Calculated properties

PBEsol+SOC gives a $\mathrm{Fe_{Al}}$ center (11-fold site) in trigonal Cu$_2$Al$_3$ in P-3m1, trigonal (on 1 of 18 sublattice sites) a near-Fermi-level density of states (DOS, window half-width ≈ 0.4 eV) of 0.309 states/eV per atom, a total magnetic moment per cell of 1.751 μB, a largest atomic spin magnetic moment of 1.922 μB and a magnitude of the largest atomic orbital magnetic moment of 0.090 μB.

r²SCAN+rVV10 gives trigonal HfNiCuIn in P-3m1, trigonal a near-Fermi-level density of states (DOS, window half-width ≈ 0.4 eV) of 0.474 states/eV per atom.

rMS-RPBEl predicts that β-Ti$_3$Au has a near-Fermi-level density of states (DOS, window half-width ≈ 0.4 eV) of 1.033 states/eV per atom.

r²SCAN predicts that monoclinic Zr$_4$Pd$_3$PtGe$_4$ in Pm, monoclinic has a near-Fermi-level density of states (DOS, window half-width ≈ 0.4 eV) of 0.260 states/eV per atom and a mixing energy relative to ZrPtGe and ZrPdGe in the Pnma structure of -2.978 meV per atom.

GGA-PBEsol gives a neutral $\mathrm{Al_{Pt}}$ center in tetragonal PtCu$_2$Al in P4/mmm, tetragonal (32-atom supercell) a near-Fermi-level density of states (DOS, window half-width ≈ 0.4 eV) of 0.366 states/eV per atom.

DFT-LDA predicts that tetragonal KNa$_2$NiO$_2$ in I4/mmm, tetragonal has a near-Fermi-level density of states (DOS, window half-width ≈ 0.4 eV) of 0.465 states/eV per atom, a spin polarization near the Fermi level of -91.20 % and a largest atomic spin magnetic moment of 0.718 μB.

GGA-PBEsol predicts that a $\mathrm{Ge_{Co}}$ center in hexagonal Co$_3$N (on 1 of 18 sublattice sites) has a near-Fermi-level density of states (DOS, window half-width ≈ 0.4 eV) of 1.158 states/eV per atom, a spin polarization near the Fermi level of -36.90 %, a total magnetic moment per cell of 10.87 μB and a largest atomic spin magnetic moment of 0.939 μB.

OFR2 predicts that rhombohedral Hf$_2$ZrN$_2$ in R3m, rhombohedral has a near-Fermi-level density of states (DOS, window half-width ≈ 0.4 eV) of 0.604 states/eV per atom.

DFT-LDA gives a neutral $\mathrm{V_{Al}}$ center (8-fold site) in tetragonal Ni$_2$AgAl$_3$ in P4/mmm, tetragonal (24-atom supercell) a near-Fermi-level density of states (DOS, window half-width ≈ 0.4 eV) of 0.406 states/eV per atom.

GAM predicts that a $\mathrm{Ca_{Nb}}$ center in A15 Nb$_3$Sn in Pm-3n, cubic (on 1 of 24 sublattice sites) has a near-Fermi-level density of states (DOS, window half-width ≈ 0.4 eV) of 1.060 states/eV per atom.

WC predicts that tetragonal TiRu$_2$Ni in P4/mmm, tetragonal has a near-Fermi-level density of states (DOS, window half-width ≈ 0.4 eV) of 0.982 states/eV per atom.

r²SCAN+rVV10 predicts that cubic PdNi$_4$In in F-43m, cubic has a near-Fermi-level density of states (DOS, window half-width ≈ 0.4 eV) of 1.033 states/eV per atom.

HSE12 gives a neutral Co vacancy (site 3 of 3) in Co5Ge in Cmmm (36-atom cell) (remark: doubtful: the cells may be in different spin or electronic states, so their differences needn't come from the stated change) a near-Fermi-level density of states (DOS, window half-width ≈ 0.4 eV) of 0.147 states/eV per atom, a spin polarization near the Fermi level of 59.32 %, a total magnetic moment per cell of 52.9 μB and a largest atomic spin magnetic moment of 2.291 μB.

HISS gives Sc2ZnAl3 in P63/mmc a near-Fermi-level density of states (DOS, window half-width ≈ 0.4 eV) of 0.519 states/eV per atom.

HSE03 gives Mo substituting for Si in Zr2Si in I4/mcm (1 in 8) a near-Fermi-level density of states (DOS, window half-width ≈ 0.4 eV) of 0.613 states/eV per atom.

SG4 gives a neutral $\mathrm{V_{Si}}$ center (next to 3 Co, 4 Hf, 1 Si and 1 Zr) in orthorhombic Hf$_2$ZrCo$_2$Si$_3$ in Cmcm, orthorhombic (48-atom supercell) a near-Fermi-level density of states (DOS, window half-width ≈ 0.4 eV) of 0.755 states/eV per atom.